DFT results

## ordered Al2CSe0.5S0.5 [I-4]
derived from HSE06, and from the study of doping limits (r2SCAN, against HSE06's band edges) results
width of the Fermi-level window between the doping limits: 2.04 eV

## ordered Mg0.5Hg0.5SiP2 [I-4]
derived from HSE06, and from the study of doping limits (r2SCAN, against HSE06's band edges) results
width of the Fermi-level window between the doping limits: 1.47 eV

## Cu2InBS4 [I-4]
derived from HSE06, and from the study of doping limits (r2SCAN, against HSE06's band edges) results
width of the Fermi-level window between the doping limits: 1.38 eV

## Zn5Se4S [R3m]
derived from HSE06, and from the study of doping limits (r2SCAN+rVV10, against HSE06's band edges) results
width of the Fermi-level window between the doping limits: 3.04 eV

## Hg2CdSe3 [Cc]
derived from HSE06, and from the study of doping limits (r2SCAN+rVV10, against HSE06's band edges) results
width of the Fermi-level window between the doping limits: 1.27 eV

## CuP2 [P21/c]
derived from HSE06, and from the study of doping limits (r2SCAN+rVV10, against HSE06's band edges) results
width of the Fermi-level window between the doping limits: 2.26 eV

## HgAl2Te4 [I-4]
derived from HSE06, and from the study of doping limits (r2SCAN+rVV10, against HSE06's band edges) results
width of the Fermi-level window between the doping limits: 1.24 eV

## orthorhombic Zr3N4
derived from HSE06, and from the study of doping limits (r2SCAN, against HSE06's band edges) results
width of the Fermi-level window between the doping limits: 1.50 eV

## LiCu3TiSe4 [P-43m]
derived from HSE06, and from the study of doping limits (r2SCAN+rVV10, against HSE06's band edges) results
width of the Fermi-level window between the doping limits: 1.45 eV

## K3BP2 [C2/c]
derived from HSE06, and from the study of doping limits (r2SCAN+rVV10, against HSE06's band edges) results
width of the Fermi-level window between the doping limits: 2.56 eV

## GeAs4Se8 [F-43m]
derived from HSE06, and from the study of doping limits (r2SCAN+rVV10, against HSE06's band edges) results
width of the Fermi-level window between the doping limits: 0.77 eV

## AgAlTeS [Cc]
derived from HSE06, and from the study of doping limits (r2SCAN, against HSE06's band edges) results
width of the Fermi-level window between the doping limits: 1.26 eV

## CdCrO4 [Cmcm]
derived from HSE06, and from the study of doping limits (r2SCAN, against HSE06's band edges) results
width of the Fermi-level window between the doping limits: 1.90 eV

## ZrSnO4 [Cmmm]
derived from HSE06, and from the study of doping limits (r2SCAN, against HSE06's band edges) results
width of the Fermi-level window between the doping limits: 3.55 eV

## ordered AgIn0.5Ga0.5Te2 [I-4]
derived from HSE06, and from the study of doping limits (r2SCAN+rVV10, against HSE06's band edges) results
width of the Fermi-level window between the doping limits: 0.87 eV

## MgHg4S5 [I-4m2]
derived from HSE06, and from the study of doping limits (r2SCAN+rVV10, against HSE06's band edges) results
width of the Fermi-level window between the doping limits: 1.43 eV